First-principles data

At the r2SCAN+rVV10 level, monoclinic Li3BaP2 (space group No. 12) shows a net moment of 0.00 μB/atom. According to r2SCAN, Ta3Al (space group Pm-3n) has a density of 13.61 g/cm³, an energy above competing phases of 76 meV/atom, a cohesive energy of 7.02 eV/atom and a states at Fermi level of 1.35 per eV per atom. According to r2SCAN, orthorhombic Sr4Cu3Mn2O4Se4 (001) (space group No. 72) has an ionization energy of 5.11 eV. At the r2SCAN level, hexagonal Ca2Zn3Al6 (space group No. 189) shows a theoretical band gap of 0.00 eV.